formula & symmetry & system & theory & remark & ¹¹⁵In isotropic hyperfine constant [MHz] & ¹¹⁵In dipolar hyperfine coupling T (A∥ = A$_{iso}$ + 2T) [MHz] \\
\hline
bixbyite indium sesquioxide & Ia-3, cubic & (Zr$_{In}$ + Mg$_{In}$) complex, charge +1, spin 1/2, on the In site with 6 O at a mean 2.18 Å and the In site with 6 O at a mean 2.19 Å, about C1 symmetry, nucleus: In with 6 O at 2.12 to 2.32 Å, 4.82 Å from the atom with the most spin & PBEsol on HSE06 geometries & the isotropic part lacks core polarization & -73.6 & 2.70 \\